| crystal | symmetry | system | method | remark | result |
|---|---|---|---|---|---|
| inward diffusion of B at the W(100) surface | - | 1.2 B atoms/nm², from its most stable site up to 2.15 Å deep to that 2.15 to 4.3 Å deep | BEEF-vdW on rescaled rev-vdW-DF2 geometries | not checked against measurements; a host atom moved far off its site; a lower route may have been missed | overall barrier (without zero-point energy) 3.33 eV |
| dissociation of adsorbed Hf(NH₃)F into adsorbed Hf(NH₃) and F on the Hf/N-terminated HfN(100) surface | - | - | harmonic transition-state theory on RPBE//rev-vdW-DF2 | - | log10 of the forward rate constant in s⁻¹ (200 °C) 1.0; log10 of the forward rate constant in s⁻¹ (300 °C) 2.9; log10 of the forward rate constant in s⁻¹ (400 °C) 4.3; log10 of the backward rate constant in s⁻¹ (300 °C, per site at unit coverages) 5.9 |
| Zr adatom on Rh(100) | - | - | r²SCAN+rVV10 | the program warned about an electronic state | distance to the nearest Rh atom (at its lowest site) 2.51 Å; height above the clean surface's outermost atom (at its lowest site) 1.70 Å; Bader charge (at its lowest site) 1.41 e; magnitude of its Hirshfeld spin moment (at its lowest site) 0.00 μB |
| (101) surface of α-cristobalite SiO₂ with 4.9 Q³ silanols per nm² | - | reaction O-GeCl3* + H2O → O-GeCl2(OH)* + HCl (co-reactant's ligand exchange; following O-H* + GeCl4 → O-GeCl3* + HCl; the grafted Ge is bonded to one O of the surface), simulation cell of area 1.63 nm² | HSE06-D3(BJ)//r²SCAN+rVV10 | - | calculated gap of the thin slab with its surface states (before the step) 6.45 eV; highest occupied level of the slab (before the step, relative to vacuum) -9.11 eV; lowest unoccupied level of the slab (before the step, relative to vacuum) -2.66 eV; calculated gap of the thin slab with its surface states (at the transition state) 5.53 eV; calculated gap of the thin slab with its surface states (after the step, with any gaseous product gone) 6.83 eV; highest occupied level of the slab (after the step, with any gaseous product gone, relative to vacuum) -9.08 eV |
| clean monoclinic ZrO₂(1̄11) surface | - | surface Zr atom (bonded to 5 O, and to O of the adsorbate; 1.0 Å below the adsorbate-free surface's top heavy atom) beside reacted tBuOH (split into C4H9O (on Zr) and H (on O)), adsorbate coverage of 0.75 per nm² | r²SCAN on r²SCAN+rVV10 geometries | other products may be lower | Bader charge of Zr (ground state) 2.64 e; Bader charge of Zr (with the core hole, counting its charge) 2.68 e |
| gaseous Ni(OH)(iPr-amd)⁺ | - | quartet, cation of: (N,N'-diisopropylacetamidinato)(hydroxo)nickel | B2GP-PLYP-D3(BJ)//ωB97X-D3(BJ) | the doublet is spin-contaminated, so the true gap may differ much; a ground state's spin is unsure | electronic energy of the doublet relative to the quartet 0.07 eV |
| lone Au adatom on 1.5% biaxially compressed Co(0001) | - | - | RPBE | not checked against measurements | hopping diffusion barrier in the easiest direction 0.066 eV |
| hafnium | P6₃/mmc | Ir dissolved | PBEsol on r²SCAN geometries | the same calculation in r2SCAN missed its lab check on differences between solutes | equilibrium activation energy of diffusion by vacancies, from its most stable site 3.15 eV |
| Pd-doped Ru(101̄1) (one substitutional dopant, site 4.4 Å below the surface) | - | - | rev-vdW-DF2 | this method missed its lab check on pure metals | substitution energy (Pd taken from solid Pd, Ru returned to solid Ru) 0.51 eV |
| an interstitial O2 molecule in amorphous Ga-Zn oxide (Ga:Zn = 1:1) | - | at a site beside a void where it rests at charge 0 as a triplet O2 molecule, with O bonded to Zn at 2.36 Å, and O bonded to no metal, Fermi level at the conduction band minimum, against O2 gas | HSE06 (relaxed in HSE06) | a learned potential made the glass; not checked against measurements, and a related check on crystals missed; without dispersion; one site in one model | formation energy (charge 0) 0.86 eV; formation energy (charge -1) -0.21 eV; formation energy (charge -2) -1.04 eV |
| the reaction SiH3Cl* → SiH2Cl* + H* on Ni/Si-terminated NiSi(111) precovered with 1.9 (Cp) per nm² | - | 1.54 nm² cell | optB88-vdW//rev-vdW-DF2 | not checked against measurements; an adsorbed state may be short-lived | reaction energy (each species adsorbed separately) -1.39 eV |
| β-Si3N4(0001) with 6.0 NH2 and 6.0 NH per nm² | - | etch step (*N)2(*NH)SiCl + HF(g) → (*N)2(*NH)SiF + HCl(g) (HF replacing Cl), 1.50 nm² cell | r²SCAN+rVV10 | this method missed its lab check on barriers | activation barrier (from the adsorbed state) 1.74 eV |
| H/Ge(001)-(2×1), H-covered everywhere but the reaction site | - | reaction SiH3CH3(g) → SiH3* + CH3* (dissociative adsorption; SiH3 goes to the Sn atom and CH3 to the Ge atom) at the two atoms of one dimer (bare Ge and bare Sn), surface supercell of 2.56 nm² | HSE06-D3(BJ)//r²SCAN+rVV10 with a ωB97M-V cluster correction | not checked against measurements | adsorption energy before reaction (negative if bound) -0.59 eV |
| Ce:HfO₂ in the antipolar Pbca phase, 6.25 cation% Ce | - | epitaxially strained to the (001) plane of the polar phase at +3% biaxial strain, in its own lowest-energy orientation, single Hf₃₀Ce₂O₆₄ SQS | r²SCAN+rVV10 | - | effective coordination number of Ce 6.7; mean bond length of Ce 2.283 Å; effective coordination number of Hf 6.8; mean bond length of Hf 2.158 Å; effective coordination number of O 3.4; mean bond length of O 2.161 Å |
| inward migration of atomic oxygen at the (111) surface of copper | - | most weakly bound O adatom at a coverage of 5.9 atoms/nm² (3 per cell), the rest remaining adsorbed, from its most stable surface site to its most stable subsurface site within 2.15 Å of the surface | rev-vdW-DF2 | not checked against measurements; the saddle leads to a state with another adatom moved | overall barrier (without zero-point energy) 1.16 eV |
| Ge(100)-(2×1), with one H on each dimer atom | - | band of the Ge-H stretch of GeH bonded to three Ge (one mode per cell) at the reacting site before the step Ge-H* + Hf(NEtMe)4 → Ge-NEtMe* + HfH(NEtMe)3, 1.3 nm² cell | rev-vdW-DF2 | not checked against measurements | infrared intensity (per cell, field normal to the surface) 25 km/mol |
| amorphous In-Ga-Zn oxide (In:Ga:Zn = 3:2:1) | - | O atom (bonded to 3 In and 1 Zn at 1.96 to 2.25 Å), defect-free, quenched sample 6 | r²SCAN with semicore states | such values missed their lab check; a learned potential made the glass | quadrupole coupling C_Q of ¹⁷O 2.69 MHz |
| amorphous-phase InGaZnO₄ | - | O atom (bonded to 2 In and 1 Zn; 3.73 Å from the defect) at an O vacancy holding one H (charge -1; as H on metal; the missing O was bonded to 3 In and 1 Zn; nearest metals In at 2.1 Å, In at 2.1 Å, In at 2.4 Å, Zn at 2.4 Å and Zn at 3.0 Å) | r2SCAN | such values missed their lab check; a learned potential made the glass; it may ionize in a larger cell; metals trap two of the electrons, and in HSE06 such forms are almost never as stable as charge +1 | quadrupole coupling C_Q of ¹⁷O 4.85 MHz; field-gradient asymmetry η 0.59 |
| amorphous Al2O3 between TiN(001) electrodes | - | Al atom (bonded to 3 O at 1.84 to 1.87 Å; 1.6 Å from the defect's centre; 3.6 Å into the amorphous Al2O3 from the electrode's outer plane) at an O vacancy (2.2 Å into the amorphous Al2O3 from the electrode's outer plane) in a stack | LAK ΔSCF on r²SCAN geometries | atoms' shifts narrowly missed their lab check; one small model of the interface; the stack has a lower, rebuilt form; the shift's zero is unsure by a few tenths of an eV; the frozen core made Al's shifts 12% off in test molecules | core-level Al 2p binding-energy shift (relative to the mean line 3 to 5.5 Å from the metal in the amorphous Al2O3 without the defect) -0.76 eV |
| amorphous GeO2 | - | reaction Ge-O + CH3OH → Ge-OCH3 + H-O of one molecule with one Ge-O bond, at one 1.74 Å bond picked as typical, with the attacked Ge bonded to 4 O, and the leaving O to 2 Ge at an angle of 126° to the bond | r²SCAN on r²SCAN+rVV10 geometries | barely checked against measurements; a learned potential made the glass; other bonds change too; probably about 0.2 eV too low, to judge by coupled cluster on molecules; the highest of 2 saddles; includes the molecule's move from another atom, where it may react more easily | activation barrier (from the molecule's lowest state beside the bond) 1.42 eV |
| silver | Fm3̄m | Cd diffusion by exchange with a vacancy, Ag-site substitutional–vacancy pair, vacancy also on the Ag site | PBEsol on r²SCAN geometries | the same calculation in r2SCAN missed its lab check on differences between solutes | activation energy of diffusion with equilibrium vacancies 1.69 eV; activation energy of diffusion at a fixed vacancy concentration 0.70 eV |
| Ir | Fm-3m | Sb on Ir's site at the 1/2⟨110⟩ edge dislocation, Burgers vector 1/2⟨110⟩, line along ⟨112⟩, glide plane (111), one defect per 9.4 Å of line | PBEsol | - | distance from Sb to its nearest atom (in the bulk) 2.74 Å; Löwdin charge of Sb (in the bulk) 0.17 e |
| reactant-side complex in the gas-phase protolytic ligand exchange Ga(CH₃)₃ + CH₃CH(CH₃)OH → Ga(CH₃CH(CH₃)O)(CH₃)₂ + CH₄ | - | total electron spin 0 | ωB97X-D3(BJ) | - | Ga-C distance (bond that the reaction breaks) 1.99 Å; Ga-C Mayer bond order (bond that the reaction breaks) 1.00; H-O distance (bond that the reaction breaks) 0.97 Å; H-O Mayer bond order (bond that the reaction breaks) 0.94; Ga-O distance (bond that the reaction forms) 2.20 Å; Ga-O Mayer bond order (bond that the reaction forms) 0.27 |
| protonolysis reaction Sn(CH₃O)(CH₃)₃(g) + CH₃OH(g) → Sn(CH₃O)₂(CH₃)₂(g) + CH₄(g) | - | - | ωB97X-D3(BJ) | - | reaction entropy at 298 K and 1 bar -25.7 J/(mol K); zero-point contribution to the reaction enthalpy -2.3 kJ/mol |
| interstitial H in amorphous Ga2O3 | - | mean over samples | r²SCAN + transition-state theory | a learned potential made the glass; the activation energy is too high, to judge by measurements | log10 of the defect's diffusivity in cm²/s (at 100 °C, Fermi level at the conduction band minimum, with trapping at charge -1) -17.8; log10 of the defect's diffusivity in cm²/s (at 200 °C, Fermi level at the conduction band minimum, with trapping at charge -1) -14.4; log10 of the defect's diffusivity in cm²/s (at 300 °C, Fermi level at the conduction band minimum, with trapping at charge -1) -12.2; log10 of the defect's diffusivity in cm²/s (at 400 °C, Fermi level at the conduction band minimum, with trapping at charge -1) -10.6 |
| a-Ga-Zn-O (cation ratio Ga:Zn = 2:1) | - | O atom (bonded to 2 Ga and 1 Zn; 3.92 Å from the defect) at interstitial H (charge -1; as a hydroxyl; nearest metals Ga at 2.4 Å, Ga at 2.4 Å, Ga at 2.7 Å, Zn at 2.8 Å and Ga at 3.1 Å) | r2SCAN | such values missed their lab check; a learned potential made the glass; metals trap two of the electrons; includes a lasting rearrangement of the glass | quadrupole coupling C_Q of ¹⁷O 5.23 MHz; field-gradient asymmetry η 0.64 |
| otherwise clean Si0.75Ge0.25(001)-2×1 | - | band of the bend of SiH bonded to three Si (2 modes per cell) at the reacting site before the step Cl* + H* → HCl(g) (at the two atoms of one dimer (Si-Cl and Si-H)), simulation cell of 2.4 nm² | rev-vdW-DF2 | - | harmonic wavenumber (intensity-weighted mean) 595 cm-1 |
| 1 ML H on diamond(111), i.e. one H atom per top-layer C atom | - | etch step (*C)2CH2 → the surface without it + CH2(g) (CH2 leaving; once the site has reacted with 1 H2), in-plane cell area of 0.88 nm² | r²SCAN+rVV10 | - | change in the cell's outward dipole (at the transition state, from the surface before the step) -0.21 e Å; change in the cell's outward dipole (after the step, with any gaseous product gone, from the surface before the step) -0.02 e Å |
| ceria (CeO2) | Fm-3m | interstitial Ni | r2SCAN | this charge state isn't settled | distance from the Ni atom to its nearest neighbour, O (charge +6) 1.86 Å; distance from the Ni atom to its nearest neighbour, O (charge +3) 1.93 Å; distance from the Ni atom to its nearest neighbour, O (charge +2) 2.15 Å; distance from the Ni atom to its nearest neighbour, O (charge +1) 2.00 Å; distance from the Ni atom to its nearest neighbour, O (charge 0) 2.01 Å |
| Ga₃AlP₄ | P4̄3m | Bi-on-Ga substitution, ordered phase of the alloy | HSE06 | a further charge may be stable | highest stable charge 2 e; lowest stable charge 0.00 e |
| the reaction Co(iPr-amd)2* → Co(iPr-amd)* + iPr-amd* on Co/Si-terminated CoSi2(110) | - | iPr-amd: N,N'-diisopropylacetamidinate | harmonic transition-state theory on r²SCAN+rVV10//rev-vdW-DF2 | the same calculation in rev-vdW-DF2 missed its lab check on barriers; the surface itself rearranges; may be bound too weakly, as this method favours another spin; DFT didn't follow the whole path; further bonds break past the saddle | log10 of the forward rate constant in s⁻¹ (200 °C) 9.6; log10 of the forward rate constant in s⁻¹ (300 °C) 10.2; log10 of the forward rate constant in s⁻¹ (400 °C) 10.6; log10 of the backward rate constant in s⁻¹ (300 °C, per site at unit coverages) -19.7; log10 of the reaction probability per collision from the gas (300 °C) 0.0 |
| cubic Y2O3 | Ia-3 | Al on Y's site, charge 0, C2 symmetry | RPBE at r²SCAN's lattice | - | mean distance from Al to 4 O neighbours (for the defect's Al) 1.886 Å |